r2SCAN run on CaIr3B2 (P6/mmm) finished: mean atoms-in-molecules (AIM) charge on Ca = 1.40 e, mean atoms-in-molecules (AIM) charge on Ir = -0.52 e, mean atoms-in-molecules (AIM) charge on B = 0.08 e
r2SCAN run on La2FeIr2 (Immm) finished: mean atoms-in-molecules (AIM) charge on La = 1.39 e, mean atoms-in-molecules (AIM) charge on Fe = 0.25 e, mean atoms-in-molecules (AIM) charge on Ir = -1.52 e
r2SCAN+rVV10 run on C14H16AuS6 (P-1) finished: mean atoms-in-molecules (AIM) charge on Au = 0.42 e, mean atoms-in-molecules (AIM) charge on C = -0.10 e, mean atoms-in-molecules (AIM) charge on H = 0.02 e, mean atoms-in-molecules (AIM) charge on S = 0.10 e
r2SCAN run on HoMgSn (I4/mmm) finished: mean atoms-in-molecules (AIM) charge on Ho = 1.42 e, mean atoms-in-molecules (AIM) charge on Mg = 1.17 e, mean atoms-in-molecules (AIM) charge on Sn = -2.55 e
r2SCAN+U run on Mn13Fe3O32 (C2/m) finished: mean atoms-in-molecules (AIM) charge on Mn = 1.99 e, mean atoms-in-molecules (AIM) charge on Fe = 1.82 e, mean atoms-in-molecules (AIM) charge on O = -0.98 e
r2SCAN run on Ba2PdIn3 (Cm) finished: mean atoms-in-molecules (AIM) charge on Ba = 1.20 e, mean atoms-in-molecules (AIM) charge on Pd = -1.03 e, mean atoms-in-molecules (AIM) charge on In = -0.46 e
r2SCAN+rVV10 run on Tl2InAt3 (Immm) finished: mean atoms-in-molecules (AIM) charge on Tl = 0.51 e, mean atoms-in-molecules (AIM) charge on In = 0.56 e, mean atoms-in-molecules (AIM) charge on At = -0.53 e
r2SCAN run on Sc2RhAl8 (P4/mmm) finished: mean atoms-in-molecules (AIM) charge on Sc = 1.30 e, mean atoms-in-molecules (AIM) charge on Rh = -4.49 e, mean atoms-in-molecules (AIM) charge on Al = 0.24 e
r2SCAN+rVV10 run on TbBiBr6 (C2) finished: mean atoms-in-molecules (AIM) charge on Tb = 2.02 e, mean atoms-in-molecules (AIM) charge on Bi = 1.52 e, mean atoms-in-molecules (AIM) charge on Br = -0.59 e
r2SCAN run on Ti5In4 (I4/mmm) finished: mean atoms-in-molecules (AIM) charge on Ti = 0.60 e, mean atoms-in-molecules (AIM) charge on In = -0.75 e
r2SCAN run on CaRhCuSi2 (I-4m2) finished: mean atoms-in-molecules (AIM) charge on Ca = 1.40 e, mean atoms-in-molecules (AIM) charge on Rh = -1.13 e, mean atoms-in-molecules (AIM) charge on Cu = -0.21 e, mean atoms-in-molecules (AIM) charge on Si = -0.03 e
r2SCAN run on NiIr2Te4 (Fd-3m) finished: mean atoms-in-molecules (AIM) charge on Ni = 0.01 e, mean atoms-in-molecules (AIM) charge on Ir = -0.39 e, mean atoms-in-molecules (AIM) charge on Te = 0.19 e